Computed values

Formula	Space group	System	Method	Remark	Conduction band minimum below the vacuum level [eV]	expt.
In5GaTe6	-	sheet	AM05	-	3.81	-
tetragonal Ga₂InSb₃	I4̄m2	(1 0 0) face, 8.9 Å thick film	PBEsol+D3(BJ)	-	3.87	-
Hf2Zr3S10	-	sheet	r²SCAN	-	5.21	-
BaS	P63/mmc	(11-20) surface, 6.6 Å film	PBEsol	-	2.40	BaS (cubic, Fm-3m): electron affinity = 0.84 eV (800 K)
monoclinic ordered Ga₀.₂Al₀.₈As	Cm	(0 1 0) face, 8.0 Å thick film	HSE06@PBE	-	3.86	-
rhombohedral SnPbSTe	R3m	(112̄0) face, 4.4 Å thick film	HSE06@PBE	-	3.31	-
Hf2ZrSe6	P-31m	sheet, 4 layers	PBE0@PBE	-	4.52	-
cadmium pyroarsenate	-	(110) slab, roughly 11 angstroms thick	PBEsol	-	5.36	-
2H-zinc selenide	-	(101̄0) face, 3.5 Å thick film	LDA	-	3.42	ZnSe (F-43m): electron affinity = 4.06 eV
rhombohedral ordered GaTe₀.₅Se₀.₅	R3m	free-standing 2D crystal, 3L	r2SCAN+D3(BJ)	doubtful	4.84	-
rhombohedral Ge₃C	R3m	(112̄0) face, 3.7 Å thick film	PBEsol	-	4.15	-
BiSbTe2Se	R3m	sheet, 2 layers	PBE+D3(BJ)	doubtful	5.02	-
monoclinic Ge₃Si₆C	Cm	(0 1 0) face, 7.5 Å thick film	PBE	-	4.53	-
orthorhombic barium carbonate	Pnma	(0 0 1) face, 13.3 Å thick film	LDA	-	0.74	-
ordered PtS₁.₅Te₀.₅	-	free-standing 2D crystal	PBE+D3(BJ)	doubtful	4.82	-
B2 rubidium bromide	-	(1 1 0) face, 14.4 Å thick film	LDA	-	1.74	-